With DFT-LDA, we obtain for V₂LiO₄ (Fd3̄m, #227) (-3% uniaxial strain along [001]) an average DOS within approximately ±0.4 eV of the Fermi level of 0.673 states/eV per atom, a near-EF spin polarization of 54.44 % and a maximum atom-resolved spin moment of 0.968 μB.
Calculations on MoTaN₂ (R3̄m, #166) with DFT (PBE) yield an average DOS within approximately ±0.2 eV of the Fermi level of 0.668 states/eV per atom and an average band velocity magnitude at EF of 5.549 10⁵ m/s.
Calculations on AgAu2N (P4/mmm) (+0.5% biaxial strain in the (001) plane) with PET-OMat-S (machine-learned potential) yield a lowest Γ-point phonon frequency excluding acoustic modes (imaginary reported as negative) of 22.96 cm-1.
With revPBE, we obtain for Sn₃S₄Se₂ (P3m1, #156) a directionally averaged hole effective mass (harmonic mean) of 0.659 m0.
Calculations on Ga₄GeS₈ (C2/m, #12) (on the lattice of Ga4GeSe8) with PBE+D3(BJ) (remark: doubtful: the gap is so narrow that the bands may be crossed or inverted) yield a theoretical lowest direct bandgap of 0.238 eV.
Calculations on Janus SnSSe with DFT-LDA yield an average volume per atom of 23 Å³ per atom.
With GLLB-SC, we obtain for MgHgS2 (R3m) (+3% biaxial strain in the (0001) plane, other dimensions held) a theoretical lowest direct bandgap of 1.617 eV.
With HSE06@PBE, we obtain for Au₃TlS₂ (C2/m, #12) a theoretical lowest direct bandgap of 1.494 eV.
Calculations on SnSi₄Ge₅ (I4̄, #82) (+0.8% uniaxial strain along [001]) with PET-OMat-S (machine-learned potential) yield an average volume per atom of 23 Å³ per atom.
Calculations on Pb₃CdSTe₃ (Pmm2, #25) with HSE03 yield a theoretical lowest direct bandgap of 1.224 eV.
With HSE03, we obtain for a 2D form of SnHfS₂Se₂ (remark: doubtful: this k-mesh is coarse for a metal) a conduction band minimum below the vacuum level of 6.1 eV.
With DFT (PBEsol), we obtain for AlGa₂Sc₃N₆ (Cm, #8) a mean Ga-site bond distance (CN = 6) of 2.157 angstrom.